DFT results

We ran HSE06 hybrid DFT on Al8N5P3 (P3m1, #156) and found that its near-Fermi-level density of states (DOS, window half-width ≈ 0.4 eV) is 0.026 states/eV per atom.

When CeIrGa3 (Fmm2, #42) is calculated with DFT-LDA, the near-Fermi-level density of states (DOS, window half-width ≈ 0.4 eV) is 1.612 states/eV per atom.

We ran DFT (PBEsol) on TaNb3W2Mo2 (I4mm, #107) and found that its near-Fermi-level density of states (DOS, window half-width ≈ 0.4 eV) is 0.683 states/eV per atom, its Voigt–Reuss–Hill shear modulus is 90.31 GPa, its Young's modulus E in the Hill approximation is 241.3 GPa, its highest Γ-point phonon frequency of the simulation cell is 262.3 cm^-1, its excess enthalpy over a mechanical mixture of P4/mmm Ta2WMo and P4/mmm Nb2WMo is -0.802 meV per atom and its ν_VRH is 0.336.

We ran DFT-LDA on ScRhFeCd (I-4m2) and found that its near-Fermi-level density of states (DOS, window half-width ≈ 0.4 eV) is 1.177 states/eV per atom, its spin polarization around the Fermi energy is -67.05 % and its largest local magnetic moment (spin contribution) is 1.976 μ_B.